## amorphous Si3N4 surface with 4.3 NH2 nm⁻² and 4.3 NH nm⁻², reaction Ru(C6H6)(chd) → Ru(C6H6)* + chd (Ru(C6H6)(chd) = (benzene)(1,3-cyclohexadiene)ruthenium) at a full inhibitor layer of acetic acid (bound by AcOH + NH2* → C2H3O2* + NH3; 4.3 per nm²), simulation cell cross-section 1.16 nm²
r2SCAN+rVV10 results
remark: not checked against measurements; its edge-sharing tetrahedra may be unusually reactive; one patch of a glass that a learned potential made; the slab has a lower form
ΔE_r for non-interacting reactants going to non-interacting products: 2.55 eV

## CCHC(CC)CHCHCC adsorbed on the Ru(0001) surface precovered with 9.8 × 10^14 O atoms/cm², cell cross-section 1.02 nm^2
rev-vdW-DF2 results
remark: the layer rearranges into a higher form than its reference, and a lower one may exist; an adsorbed state may be short-lived
shortest C–Ru bond length between adsorbate and surface: 1.95 Å
r_max(C–C), adsorbate-internal bonds: 1.45 Å

## CuAl2 [I4/mcm], complex of one Al atom on an Cu site and one Cu vacancy
PBEsol results
remark: the same calculation in r2SCAN missed its lab check on diffusion in compounds
E_m in the basal plane: 1.52 eV
Q⊥c (formation plus migration), stoichiometric crystal at 300 °C: 2.98 eV
migration barrier along c: 0.89 eV
activation energy for diffusion along c (formation + migration), stoichiometric crystal at 300 °C: 2.34 eV

## the gas-phase reaction Si(CH3)2(N(CH3)2)2 + Si(OH)(CH3)(OSiH3)2 → Si(CH3)(OSiH3)2(OSi(CH3)2(N(CH3)2)) + HN(CH3)2, second reactant: a molecular model of a silanol beside a methyl; surface modeled: a low-k organosilicate
r2SCAN-D4//ωB97X-D3(BJ) results
remark: not checked against measurements; part of the path wasn't followed, so the barrier may be higher
enthalpic barrier at 298 K from infinitely separated reactants along the singlet reaction path: 25.7 kJ/mol

## epitaxial Co strained to the in-plane lattice of Cu(110), film thickness of 3 monolayers
r2SCAN+rVV10 results
electronic work function (EWF): 4.52 eV
shortest distance between the first layer and substrate Cu atoms: 2.51 Å
Bader partial charge per atom in the first layer: 0.10 e
magnitude of the Hirshfeld spin moment per top-layer atom: 1.99 μ_B
d-band center (ε_d) of the topmost layer relative to E_F: -1.88 eV

## HfZrO4 [Pc], Ti replacing Hf, polar orthorhombic phase, Hf and Zr in alternate (001) planes, charge +1, spin 1/2, about C1 symmetry, nucleus: Ti with 7 O at 1.89 to 2.30 Å, part of the defect, 2.14 Å from the atom with the most spin
PBEsol on HSE06 geometries results
remark: a lower, rearranged state exists
Voronoi atomic spin population ρ: -0.023 electrons

## gaseous Si(CH2Ph)Cl3⁺, doublet, cation of: (benzyl)trichlorosilane
ωB97X-D3(BJ) results
∠(Cl–Si–Cl)_max: 112 degrees

## pristine RuAl(110), surface Al atom (bonded to 6 Ru and 3 Al, and to N, C and Co of the adsorbate; 0.2 Å below the adsorbate-free surface's top heavy atom) beside intact adsorbed Co(CO)3(NO), θ = 1.00 nm⁻²
RPBE ΔSCF on r2SCAN+rVV10 geometries results
remark: its lab check passed, but had no case like this; at best metastable, as a reacted form is lower
E_B(Al 2p3/2) − E_B(substrate Al 2p3/2): 0.76 eV